Relaxed structures from a DFT study of Sc in place of Zn at the 180° domain wall on (21-30) in wurtzite ZnO

They can include metastable forms and reference structures, such as a clean host or a free molecule. Learned potentials proposed many of the starting structures, and made any amorphous part.

The defect with the wall at one place (O108ScZn107, charge +1), relaxed in r2SCAN+rVV10:
216
Lattice="10.3901 0 0 0 8.5351 0 -0.0003 3.0373 28.6637" pbc="T T T"
O 2.838 0.241 0.385
O 8.035 0.243 0.394
Zn 4.865 0.255 0.409
Zn 10.061 0.256 0.416
Zn 2.271 2.049 0.765
Zn 7.462 2.049 0.77
O 0.243 2.066 0.754
O 5.436 2.065 0.753
O 2.837 5.736 1.459
Zn 4.861 5.741 1.483
O 8.033 5.738 1.464
Zn 10.057 5.741 1.486
O 0.265 7.563 1.799
Zn 2.238 7.558 1.79
O 5.458 7.564 1.796
Zn 7.43 7.558 1.794
O 2.861 2.684 2.503
Zn 4.831 2.685 2.505
O 8.056 2.685 2.506
Zn 10.027 2.685 2.505
O 0.265 4.508 2.858
Zn 2.236 4.512 2.852
O 5.459 4.509 2.857
Zn 7.43 4.512 2.855
O 2.859 8.173 3.552
Zn 4.829 8.177 3.563
O 8.055 8.174 3.554
Zn 10.024 8.177 3.564
O 0.263 1.466 3.912
Zn 2.234 1.463 3.915
O 5.457 1.466 3.912
Zn 7.428 1.463 3.916
O 2.861 5.121 4.612
Zn 4.83 5.122 4.619
O 8.056 5.122 4.614
Zn 10.026 5.122 4.62
O 0.264 6.95 4.96
Zn 2.236 6.951 4.958
O 5.458 6.95 4.96
Zn 7.431 6.951 4.959
O 2.861 2.073 5.673
Zn 4.833 2.072 5.674
O 8.056 2.073 5.673
Zn 10.029 2.072 5.674
O 0.263 3.901 6.02
Zn 2.233 3.901 6.013
O 5.458 3.902 6.02
Zn 7.428 3.901 6.013
O 2.86 7.557 6.722
Zn 4.83 7.561 6.717
O 8.055 7.557 6.721
Zn 10.026 7.561 6.716
O 0.262 0.849 7.08
Zn 2.232 0.847 7.07
O 5.457 0.85 7.081
Zn 7.426 0.847 7.069
O 2.862 4.514 7.776
Zn 4.832 4.511 7.779
O 8.057 4.515 7.775
Zn 10.028 4.511 7.778
O 0.264 6.338 8.127
Zn 2.235 6.338 8.129
O 5.457 6.339 8.13
Zn 7.428 6.338 8.125
O 2.861 1.458 8.839
Zn 4.834 1.465 8.841
O 8.057 1.459 8.836
Zn 10.029 1.465 8.841
Zn 2.266 3.282 9.15
Zn 7.458 3.282 9.146
O 0.242 3.285 9.169
O 5.433 3.286 9.172
O 2.838 6.957 9.883
Zn 4.865 6.975 9.866
O 8.034 6.96 9.876
Zn 10.061 6.976 9.86
O 0.243 8.781 10.244
Zn 2.27 8.768 10.225
O 5.435 8.781 10.246
Zn 7.462 8.769 10.221
Zn 0.274 3.907 11.018
O 2.303 3.893 11.027
Zn 5.469 3.909 11.022
O 7.497 3.893 11.022
Zn 2.876 5.699 11.38
O 4.903 5.719 11.387
Zn 8.068 5.701 11.369
O 10.097 5.718 11.378
Zn 0.284 9.393 12.097
O 2.311 9.386 12.1
Zn 5.48 9.395 12.099
O 7.506 9.387 12.094
Zn 2.917 2.672 12.404
O 4.89 2.684 12.436
Zn 8.11 2.672 12.397
O 10.083 2.681 12.429
Zn 0.333 6.341 13.097
O 2.303 6.337 13.144
Zn 5.523 6.343 13.113
O 7.494 6.338 13.129
Zn 2.93 8.165 13.47
O 4.901 8.165 13.5
Zn 8.122 8.163 13.46
O 10.095 8.159 13.496
Zn 0.348 3.292 14.163
O 2.315 3.29 14.196
Zn 5.54 3.296 14.176
O 7.509 3.291 14.186
Zn 2.949 5.114 14.526
O 4.917 5.123 14.549
Zn 8.137 5.116 14.508
O 10.109 5.118 14.531
Zn 0.355 8.772 15.228
Zn 5.55 8.779 15.237
O 7.52 8.771 15.246
O 2.323 8.774 15.259
Zn 2.957 2.067 15.576
O 4.927 2.074 15.601
Zn 8.142 2.064 15.562
O 10.117 2.067 15.586
Zn 0.376 5.75 16.233
O 2.34 5.724 16.318
Zn 5.562 5.74 16.28
O 7.537 5.737 16.289
Zn 2.969 7.56 16.644
Zn 8.161 7.564 16.636
O 4.937 7.56 16.663
O 10.138 7.557 16.673
Zn 0.384 2.654 17.308
Zn 5.567 2.671 17.345
O 7.543 2.671 17.349
O 2.348 2.688 17.365
Zn 3.024 4.501 17.679
O 4.979 4.516 17.724
Zn 8.125 4.498 17.656
O 10.139 4.509 17.684
Zn 0.386 8.224 18.393
O 2.35 8.16 18.426
Zn 5.576 8.176 18.404
O 7.552 8.177 18.408
Zn 2.982 9.996 18.763
O 4.949 9.999 18.77
Zn 8.168 10.006 18.761
O 10.148 10.033 18.775
Sc 0.343 5.128 19.472
O 2.339 5.119 19.47
Zn 5.635 5.121 19.471
O 7.638 5.119 19.469
O 4.985 6.941 19.825
Zn 3.029 6.972 19.83
Zn 8.127 6.994 19.837
O 10.143 6.99 19.834
O 2.354 10.614 20.525
Zn 5.573 10.595 20.533
O 7.549 10.591 20.528
Zn 0.39 10.568 20.555
Zn 3.027 3.884 20.901
O 4.982 3.91 20.87
Zn 8.126 3.872 20.921
O 10.14 3.89 20.903
Zn 0.384 7.59 21.642
O 2.348 7.551 21.571
Zn 5.568 7.562 21.61
O 7.543 7.557 21.598
O 4.94 9.389 21.937
Zn 2.973 9.386 21.951
Zn 8.152 9.388 21.968
O 10.128 9.397 21.956
O 2.341 4.506 22.62
Zn 0.378 4.502 22.713
Zn 5.563 4.513 22.666
O 7.537 4.508 22.652
Zn 2.964 6.337 23.009
O 4.932 6.338 22.992
Zn 8.156 6.336 23.02
O 10.132 6.332 22.985
Zn 0.358 9.995 23.742
O 2.327 9.991 23.692
Zn 5.545 9.995 23.722
O 7.518 9.993 23.707
O 4.921 3.292 24.043
Zn 2.954 3.285 24.058
Zn 8.141 3.282 24.078
O 10.112 3.285 24.062
O 2.315 6.94 24.744
Zn 0.346 6.947 24.778
Zn 5.542 6.949 24.773
O 7.513 6.941 24.755
Zn 2.942 8.766 25.117
O 4.91 8.773 25.106
Zn 8.133 8.767 25.127
O 10.104 8.768 25.111
Zn 0.333 3.898 25.849
O 2.303 3.899 25.793
Zn 5.523 3.899 25.832
O 7.495 3.9 25.81
Zn 2.928 5.723 26.18
O 4.898 5.726 26.157
Zn 8.121 5.722 26.189
O 10.092 5.724 26.159
Zn 0.319 9.386 26.9
O 2.292 9.377 26.858
Zn 5.513 9.388 26.894
O 7.486 9.378 26.867
Zn 2.884 11.201 27.194
O 4.908 11.209 27.2
Zn 8.075 11.201 27.206
O 10.103 11.205 27.207
O 2.305 6.341 27.907
O 7.5 6.343 27.914
Zn 0.277 6.361 27.921
Zn 5.472 6.36 27.919
Zn 2.873 8.152 28.271
O 4.9 8.167 28.271
Zn 8.066 8.152 28.278
O 10.095 8.166 28.275

The defect with the wall at one place (O108ScZn107, charge +1), relaxed in r2SCAN+rVV10:
216
Lattice="10.3901 0 0 0 8.5351 0 -0.0003 3.0373 28.6637" pbc="T T T"
O 2.888 0.242 0.389
O 8.083 0.241 0.395
Zn 4.917 0.256 0.389
Zn 10.111 0.255 0.385
Zn 2.318 2.049 0.736
Zn 7.51 2.048 0.747
O 0.288 2.065 0.745
O 5.482 2.067 0.754
O 2.879 5.736 1.461
Zn 4.906 5.742 1.466
O 8.075 5.735 1.468
Zn 10.102 5.74 1.463
O 0.302 7.564 1.795
Zn 2.276 7.556 1.764
O 5.496 7.566 1.802
Zn 7.469 7.556 1.771
O 2.891 2.687 2.497
Zn 4.862 2.69 2.479
O 8.083 2.685 2.511
Zn 10.053 2.689 2.464
Zn 2.264 4.511 2.827
Zn 7.455 4.514 2.838
O 0.291 4.506 2.863
O 5.485 4.512 2.867
Zn 4.846 8.179 3.542
Zn 10.037 8.175 3.53
O 2.876 8.174 3.552
O 8.07 8.174 3.563
O 0.276 1.466 3.898
Zn 2.249 1.464 3.875
O 5.468 1.47 3.916
Zn 7.436 1.463 3.893
O 2.865 5.119 4.613
Zn 4.835 5.127 4.604
O 8.062 5.122 4.626
Zn 10.03 5.119 4.595
Zn 2.243 6.947 4.929
Zn 7.427 6.951 4.943
O 0.268 6.95 4.953
O 5.458 6.957 4.968
Zn 4.822 2.088 5.647
Zn 10.009 2.098 5.6
O 2.848 2.085 5.656
O 8.045 2.072 5.685
O 0.247 3.905 6.04
Zn 2.224 3.912 6.003
O 5.448 3.908 6.03
Zn 7.415 3.908 6.011
Zn 10.001 7.536 6.674
O 2.841 7.555 6.716
Zn 4.817 7.554 6.712
O 8.037 7.571 6.732
Zn 2.26 0.846 7.024
Zn 7.36 0.848 7.046
O 0.246 0.857 7.051
O 5.405 0.864 7.091
O 2.832 4.524 7.775
Zn 4.808 4.523 7.77
O 8.034 4.508 7.793
Zn 9.999 4.572 7.759
O 5.435 6.347 8.137
Zn 7.402 6.344 8.13
O 0.237 6.381 8.141
Zn 2.217 6.354 8.127
O 2.749 1.466 8.836
Zn 4.751 1.469 8.838
O 8.044 1.466 8.837
Sc 10.041 1.476 8.838
O 0.242 3.337 9.2
Zn 2.257 3.341 9.204
O 5.4 3.289 9.191
Zn 7.355 3.32 9.197
O 2.835 6.939 9.895
Zn 4.811 6.943 9.9
Zn 9.994 6.916 9.921
O 8.03 6.961 9.892
O 5.403 8.792 10.237
O 0.245 8.773 10.269
Zn 2.258 8.755 10.287
Zn 7.358 8.766 10.268
O 8.037 3.898 10.938
O 2.841 3.904 10.964
Zn 4.816 3.909 10.976
Zn 10 3.937 11.008
O 0.257 5.744 11.322
Zn 2.233 5.735 11.334
O 5.444 5.737 11.303
Zn 7.412 5.733 11.318
O 2.847 9.39 12.018
Zn 4.822 9.396 12.032
O 8.044 9.389 11.987
Zn 10.007 9.384 12.079
O 0.252 2.68 12.351
Zn 2.229 2.683 12.387
O 5.453 2.686 12.359
Zn 7.42 2.684 12.376
O 2.867 6.341 13.073
Zn 4.839 6.342 13.089
O 8.058 6.338 13.059
Zn 10.027 6.342 13.109
O 0.273 8.167 13.429
Zn 2.244 8.165 13.444
O 5.464 8.174 13.41
Zn 7.43 8.167 13.425
O 2.872 3.288 14.122
Zn 4.843 3.296 14.14
O 8.07 3.287 14.111
Zn 10.039 3.293 14.145
O 0.281 5.115 14.478
Zn 2.252 5.114 14.494
O 5.475 5.12 14.472
Zn 7.443 5.113 14.485
O 2.89 8.782 15.177
Zn 4.862 8.781 15.198
O 8.082 8.781 15.16
Zn 10.052 8.779 15.215
O 0.293 2.071 15.526
O 5.487 2.073 15.524
Zn 7.457 2.07 15.546
Zn 2.264 2.069 15.555
O 2.9 5.726 16.234
O 8.093 5.725 16.226
Zn 4.873 5.735 16.261
Zn 10.066 5.733 16.266
Zn 2.31 7.548 16.573
Zn 7.502 7.548 16.562
O 0.282 7.552 16.574
O 5.477 7.556 16.566
O 2.885 2.69 17.281
Zn 4.914 2.707 17.286
O 8.079 2.688 17.274
Zn 10.108 2.707 17.288
O 0.29 4.513 17.642
Zn 2.319 4.5 17.645
O 5.485 4.514 17.638
Zn 7.513 4.499 17.638
Zn 0.324 8.175 18.446
O 2.35 8.163 18.425
Zn 5.52 8.174 18.44
O 7.547 8.161 18.416
Zn 2.923 9.969 18.801
O 4.95 9.985 18.783
Zn 8.115 9.969 18.796
O 10.142 9.985 18.784
Zn 0.328 5.125 19.517
O 2.352 5.122 19.495
Zn 5.524 5.125 19.513
O 7.548 5.121 19.49
Zn 2.955 6.943 19.825
O 4.928 6.948 19.826
Zn 8.147 6.943 19.821
O 10.12 6.947 19.829
Zn 0.358 10.604 20.536
O 2.329 10.605 20.536
Zn 5.554 10.604 20.535
O 7.525 10.604 20.534
Zn 2.955 3.897 20.885
O 4.926 3.893 20.888
Zn 8.149 3.897 20.883
O 10.12 3.892 20.889
Zn 0.361 7.561 21.595
O 2.331 7.559 21.585
Zn 5.557 7.561 21.593
O 7.526 7.558 21.583
Zn 2.957 9.383 21.947
O 4.928 9.386 21.942
Zn 8.152 9.383 21.946
O 10.122 9.386 21.942
O 2.33 4.506 22.644
Zn 5.555 4.506 22.65
O 7.525 4.506 22.643
Zn 0.36 4.506 22.65
Zn 2.955 6.335 22.99
O 4.927 6.335 22.991
Zn 8.149 6.336 22.989
O 10.121 6.334 22.99
Zn 0.357 9.992 23.704
O 2.329 9.993 23.704
Zn 5.552 9.992 23.704
O 7.524 9.993 23.704
Zn 2.958 3.286 24.044
Zn 8.153 3.286 24.044
O 4.927 3.286 24.051
O 10.122 3.286 24.05
Zn 0.359 6.945 24.746
Zn 5.555 6.946 24.748
O 2.33 6.942 24.751
O 7.525 6.942 24.753
Zn 2.959 8.767 25.1
O 4.929 8.77 25.111
Zn 8.154 8.767 25.101
O 10.123 8.769 25.111
Zn 0.357 3.896 25.808
O 2.329 3.9 25.806
Zn 5.553 3.896 25.809
O 7.524 3.9 25.807
Zn 2.957 5.723 26.156
O 4.928 5.723 26.16
Zn 8.151 5.724 26.16
O 10.121 5.723 26.157
Zn 0.356 9.384 26.871
O 2.329 9.38 26.867
Zn 5.551 9.384 26.871
O 7.524 9.379 26.87
Zn 2.928 11.202 27.177
O 4.952 11.206 27.202
Zn 8.119 11.203 27.181
O 10.143 11.205 27.199
O 2.351 6.345 27.906
O 7.547 6.342 27.913
Zn 0.324 6.361 27.89
Zn 5.52 6.359 27.896
Zn 2.923 8.154 28.251
O 4.95 8.166 28.276
Zn 8.115 8.153 28.256
O 10.142 8.166 28.275

The defect with the wall at one place (O108ScZn107, charge +1), relaxed in r2SCAN+rVV10:
216
Lattice="10.3901 0 0 0 8.5351 0 -0.0003 3.0373 28.6637" pbc="T T T"
O 2.86 0.243 0.388
O 8.056 0.243 0.389
Zn 4.888 0.252 0.396
Zn 10.084 0.252 0.396
Zn 7.486 2.05 0.755
O 0.264 2.061 0.75
Zn 2.292 2.05 0.755
O 5.458 2.061 0.751
O 2.861 5.737 1.46
Zn 4.886 5.738 1.47
O 8.056 5.737 1.46
Zn 10.082 5.738 1.469
O 0.286 7.561 1.792
Zn 2.26 7.557 1.78
O 5.481 7.562 1.794
Zn 7.454 7.557 1.779
O 2.882 2.684 2.503
Zn 4.853 2.683 2.492
O 8.077 2.684 2.502
Zn 10.048 2.683 2.49
Zn 2.258 4.511 2.841
Zn 7.451 4.511 2.839
O 0.286 4.506 2.853
O 5.48 4.507 2.855
Zn 4.849 8.175 3.549
Zn 10.045 8.174 3.547
O 2.88 8.172 3.553
O 8.075 8.172 3.552
O 0.283 1.463 3.907
Zn 2.254 1.461 3.902
O 5.477 1.465 3.91
Zn 7.448 1.461 3.9
O 2.88 5.121 4.612
Zn 4.849 5.121 4.605
O 8.075 5.121 4.609
Zn 10.044 5.121 4.601
Zn 2.255 6.949 4.947
Zn 7.449 6.949 4.944
O 0.283 6.948 4.957
O 5.477 6.95 4.959
O 2.878 2.071 5.672
Zn 4.85 2.072 5.661
O 8.074 2.072 5.669
Zn 10.046 2.07 5.656
O 0.282 3.899 6.012
Zn 2.251 3.9 6
O 5.474 3.901 6.019
Zn 7.443 3.899 5.994
O 2.876 7.556 6.722
Zn 4.846 7.561 6.705
O 8.072 7.556 6.718
Zn 10.042 7.559 6.702
O 0.278 0.848 7.075
Zn 2.247 0.846 7.057
Zn 7.441 0.845 7.052
O 5.472 0.85 7.08
O 2.876 4.514 7.776
Zn 4.847 4.514 7.766
O 8.071 4.515 7.766
Zn 10.041 4.513 7.753
O 0.278 6.335 8.127
Zn 2.249 6.338 8.118
O 5.471 6.34 8.13
Zn 7.441 6.336 8.111
O 2.877 1.458 8.837
Zn 4.85 1.466 8.83
O 8.068 1.46 8.832
Zn 10.039 1.466 8.82
Zn 2.287 3.28 9.139
Zn 7.465 3.282 9.123
O 0.257 3.287 9.156
O 5.444 3.29 9.173
Zn 10.071 6.976 9.848
O 2.849 6.952 9.884
Zn 4.877 6.977 9.858
O 8.051 6.955 9.871
O 0.26 8.782 10.231
Zn 2.292 8.766 10.214
O 5.445 8.785 10.247
Zn 7.469 8.763 10.202
Zn 0.29 3.944 10.968
O 2.315 3.889 11.034
Zn 5.493 3.923 11.012
O 7.527 3.905 11.005
Zn 2.897 5.7 11.379
O 4.923 5.726 11.389
Zn 8.081 5.714 11.372
O 10.118 5.734 11.401
Zn 0.303 9.373 12.067
O 2.326 9.395 12.098
Zn 5.504 9.39 12.099
O 7.536 9.379 12.082
Zn 2.985 2.665 12.379
O 4.943 2.694 12.444
Zn 8.089 2.667 12.363
O 10.104 2.69 12.403
O 2.321 6.332 13.145
Zn 0.357 6.402 13.106
Zn 5.543 6.353 13.116
O 7.519 6.35 13.131
Zn 2.95 8.169 13.476
O 4.918 8.172 13.498
Zn 8.135 8.177 13.481
O 10.115 8.204 13.509
Sc 0.322 3.308 14.192
O 2.316 3.292 14.187
Zn 5.612 3.3 14.192
O 7.613 3.292 14.185
Zn 3.007 5.141 14.548
O 4.962 5.117 14.544
Zn 8.106 5.164 14.556
O 10.121 5.167 14.554
O 2.336 8.785 15.247
Zn 0.374 8.746 15.284
Zn 5.555 8.77 15.26
O 7.529 8.765 15.253
Zn 8.107 2.047 15.637
Zn 3.007 2.058 15.616
O 4.964 2.085 15.589
O 10.122 2.067 15.623
O 2.333 5.724 16.29
Zn 5.554 5.734 16.327
O 7.529 5.73 16.317
Zn 0.37 5.764 16.361
Zn 2.959 7.559 16.67
O 4.927 7.561 16.659
Zn 8.138 7.561 16.688
O 10.114 7.569 16.678
O 2.331 2.678 17.342
Zn 0.368 2.675 17.434
Zn 5.552 2.686 17.386
O 7.527 2.68 17.373
Zn 2.955 4.51 17.727
O 4.923 4.511 17.712
Zn 8.147 4.509 17.738
O 10.123 4.505 17.705
O 2.321 8.166 18.411
Zn 5.541 8.168 18.439
O 7.512 8.168 18.427
Zn 0.353 8.168 18.46
Zn 2.948 9.994 18.784
O 4.917 9.998 18.766
Zn 8.134 9.992 18.803
O 10.107 9.992 18.785
Zn 0.344 5.117 19.497
O 2.313 5.117 19.464
Zn 5.54 5.12 19.492
O 7.512 5.117 19.475
Zn 2.94 6.945 19.84
O 4.91 6.946 19.825
Zn 8.131 6.945 19.85
O 10.103 6.941 19.83
O 2.311 10.604 20.523
Zn 5.531 10.604 20.549
O 7.502 10.605 20.54
Zn 0.341 10.602 20.566
Zn 2.936 3.898 20.891
O 4.905 3.898 20.877
Zn 8.128 3.897 20.9
O 10.1 3.895 20.879
Zn 0.334 7.552 21.607
O 2.305 7.555 21.581
Zn 5.528 7.556 21.602
O 7.499 7.556 21.59
Zn 2.93 9.383 21.95
O 4.901 9.384 21.938
O 10.095 9.379 21.944
Zn 8.123 9.382 21.959
O 2.302 4.507 22.634
O 7.496 4.508 22.642
Zn 0.331 4.505 22.655
Zn 5.525 4.507 22.652
Zn 2.928 6.335 23.002
O 4.898 6.334 22.992
Zn 8.122 6.334 23.008
O 10.093 6.331 22.995
Zn 0.328 9.99 23.718
O 2.3 9.992 23.697
Zn 5.522 9.992 23.713
O 7.494 9.992 23.705
Zn 2.928 3.286 24.049
O 4.897 3.286 24.044
O 10.092 3.285 24.045
Zn 8.122 3.285 24.054
Zn 0.329 6.943 24.762
O 2.3 6.941 24.751
Zn 5.523 6.944 24.76
O 7.494 6.942 24.756
Zn 2.928 8.767 25.109
O 4.897 8.769 25.106
Zn 8.122 8.767 25.113
O 10.092 8.768 25.109
Zn 0.325 3.894 25.816
O 2.296 3.898 25.8
Zn 5.519 3.895 25.815
O 7.491 3.899 25.804
Zn 2.924 5.722 26.169
O 4.895 5.721 26.158
Zn 8.119 5.721 26.172
O 10.09 5.72 26.159
Zn 0.324 9.384 26.881
O 2.297 9.38 26.865
Zn 5.517 9.384 26.879
O 7.49 9.38 26.868
Zn 2.891 11.204 27.187
O 4.916 11.205 27.197
Zn 8.085 11.203 27.189
O 10.111 11.204 27.197
O 2.319 6.343 27.909
O 7.513 6.343 27.911
Zn 0.292 6.354 27.906
Zn 5.485 6.355 27.905
Zn 2.889 8.154 28.262
O 4.917 8.163 28.27
Zn 8.084 8.153 28.262
O 10.112 8.162 28.27

The defect with the wall at one place (O108ScZn107, charge +1), relaxed in r2SCAN+rVV10:
216
Lattice="10.3901 0 0 0 8.5351 0 -0.0003 3.0373 28.6637" pbc="T T T"
O 2.862 0.244 0.39
O 8.058 0.244 0.39
Zn 4.89 0.252 0.396
Zn 10.086 0.251 0.397
O 0.266 2.061 0.748
O 5.46 2.062 0.749
Zn 2.294 2.052 0.754
Zn 7.488 2.052 0.753
O 2.864 5.737 1.463
Zn 4.889 5.738 1.47
O 8.059 5.738 1.462
Zn 10.085 5.738 1.47
O 0.289 7.561 1.793
Zn 2.263 7.558 1.781
O 5.484 7.562 1.794
Zn 7.457 7.558 1.78
O 2.886 2.686 2.501
Zn 4.856 2.685 2.489
O 8.081 2.687 2.499
Zn 10.052 2.685 2.487
Zn 2.262 4.513 2.845
Zn 7.456 4.513 2.842
O 0.29 4.507 2.855
O 5.484 4.508 2.857
Zn 10.05 8.172 3.549
O 2.884 8.172 3.555
Zn 4.854 8.174 3.55
O 8.08 8.173 3.552
O 0.288 1.463 3.902
Zn 2.258 1.462 3.898
O 5.482 1.465 3.905
Zn 7.452 1.462 3.895
O 2.885 5.121 4.617
Zn 4.854 5.123 4.608
O 8.08 5.122 4.612
Zn 10.05 5.122 4.604
Zn 7.455 6.951 4.946
O 0.288 6.95 4.961
Zn 2.26 6.951 4.951
O 5.482 6.951 4.962
Zn 10.05 2.071 5.649
O 2.885 2.074 5.666
Zn 4.856 2.074 5.653
O 8.079 2.075 5.662
O 0.288 3.898 6.014
Zn 2.259 3.9 6.009
O 5.481 3.901 6.021
Zn 7.451 3.901 6.001
O 2.882 7.558 6.727
Zn 4.855 7.56 6.712
O 8.079 7.559 6.721
Zn 10.051 7.557 6.711
Zn 7.449 0.851 7.047
O 0.285 0.852 7.067
Zn 2.255 0.852 7.053
O 5.479 0.854 7.072
O 2.878 4.508 7.785
Zn 4.847 4.516 7.761
O 8.078 4.511 7.774
Zn 10.048 4.513 7.75
O 0.282 6.335 8.134
Zn 2.252 6.335 8.112
O 5.474 6.34 8.135
Zn 7.444 6.335 8.104
O 2.879 1.466 8.831
Zn 4.85 1.465 8.818
O 8.076 1.468 8.823
Zn 10.046 1.462 8.809
O 0.286 3.288 9.177
Zn 2.259 3.289 9.184
O 5.471 3.292 9.185
Zn 7.437 3.288 9.153
O 2.874 6.941 9.898
O 8.079 6.947 9.881
Zn 4.848 6.956 9.884
Zn 10.049 6.951 9.881
O 0.261 8.774 10.215
Zn 2.291 8.768 10.195
O 5.447 8.778 10.226
Zn 7.469 8.765 10.179
Zn 4.896 3.939 10.914
O 8.042 3.918 10.919
Zn 10.048 3.956 10.865
O 2.865 3.902 10.951
O 0.255 5.737 11.314
Zn 2.292 5.714 11.278
O 5.452 5.746 11.302
Zn 7.474 5.736 11.263
Zn 0.292 9.379 12.046
O 2.319 9.384 12.085
Zn 5.496 9.387 12.074
O 7.531 9.375 12.063
Zn 2.962 2.63 12.426
Zn 8.027 2.658 12.387
O 10.119 2.68 12.415
O 4.972 2.683 12.45
Zn 0.31 6.41 13.144
O 7.541 6.351 13.136
O 2.328 6.331 13.158
Zn 5.507 6.359 13.155
Zn 2.939 8.158 13.467
O 4.91 8.178 13.49
Zn 8.126 8.175 13.468
O 10.106 8.214 13.501
Sc 0.314 3.305 14.186
O 2.312 3.288 14.19
Zn 5.6 3.298 14.189
O 7.602 3.292 14.19
Zn 2.995 5.142 14.544
O 4.951 5.114 14.55
Zn 8.095 5.166 14.551
O 10.11 5.165 14.558
O 2.331 8.786 15.241
O 7.522 8.767 15.245
Zn 0.369 8.75 15.278
Zn 5.549 8.775 15.253
Zn 8.103 2.044 15.641
Zn 3.003 2.052 15.627
O 4.957 2.087 15.594
O 10.116 2.068 15.624
O 2.328 5.72 16.293
Zn 5.549 5.734 16.334
O 7.522 5.728 16.319
Zn 0.366 5.763 16.366
Zn 2.953 7.557 16.664
O 4.921 7.562 16.652
Zn 8.132 7.561 16.679
O 10.108 7.57 16.672
O 2.325 2.677 17.346
Zn 0.361 2.675 17.433
Zn 5.548 2.686 17.389
O 7.523 2.679 17.375
Zn 2.95 4.509 17.729
O 4.918 4.51 17.715
Zn 8.142 4.509 17.739
O 10.118 4.505 17.707
O 2.317 8.164 18.407
Zn 5.536 8.168 18.435
O 7.508 8.167 18.422
Zn 0.348 8.167 18.455
Zn 2.943 9.991 18.786
O 4.912 9.997 18.767
Zn 8.129 9.989 18.804
O 10.103 9.99 18.785
Zn 0.34 5.117 19.499
O 2.309 5.116 19.466
Zn 5.536 5.12 19.495
O 7.508 5.117 19.476
Zn 2.936 6.945 19.838
O 4.906 6.947 19.822
Zn 8.127 6.946 19.846
O 10.1 6.941 19.827
O 2.307 10.603 20.524
Zn 5.527 10.603 20.55
O 7.499 10.604 20.54
Zn 0.337 10.602 20.566
Zn 2.932 3.897 20.892
O 4.902 3.897 20.878
Zn 8.125 3.897 20.9
O 10.097 3.894 20.88
Zn 0.331 7.552 21.605
O 2.302 7.555 21.58
Zn 5.525 7.556 21.6
O 7.496 7.556 21.588
O 4.898 9.383 21.939
O 10.093 9.378 21.945
Zn 2.927 9.383 21.951
Zn 8.121 9.382 21.96
O 2.3 4.507 22.635
O 7.494 4.508 22.642
Zn 0.329 4.505 22.655
Zn 5.523 4.506 22.653
Zn 2.925 6.335 23.001
O 4.896 6.334 22.99
Zn 8.12 6.335 23.006
O 10.091 6.331 22.993
Zn 0.326 9.99 23.718
O 2.298 9.992 23.699
Zn 5.52 9.992 23.713
O 7.492 9.992 23.705
Zn 2.926 3.286 24.05
O 4.895 3.286 24.044
O 10.091 3.285 24.045
Zn 8.121 3.285 24.054
O 2.298 6.942 24.75
Zn 0.328 6.944 24.76
Zn 5.522 6.945 24.758
O 7.492 6.943 24.754
Zn 2.927 8.768 25.11
O 4.896 8.769 25.107
Zn 8.121 8.767 25.114
O 10.091 8.768 25.11
Zn 0.324 3.894 25.817
O 2.296 3.899 25.801
Zn 5.519 3.895 25.816
O 7.491 3.899 25.804
Zn 2.924 5.723 26.168
O 4.894 5.721 26.157
Zn 8.119 5.722 26.17
O 10.09 5.72 26.158
Zn 0.324 9.384 26.881
O 2.297 9.38 26.866
Zn 5.518 9.384 26.879
O 7.491 9.381 26.869
Zn 2.891 11.204 27.189
O 4.916 11.205 27.197
Zn 8.086 11.204 27.19
O 10.111 11.204 27.198
O 2.32 6.345 27.908
O 7.514 6.346 27.909
Zn 0.292 6.355 27.904
Zn 5.486 6.355 27.904
Zn 2.89 8.155 28.264
O 4.918 8.163 28.27
Zn 8.085 8.155 28.264
O 10.113 8.162 28.27
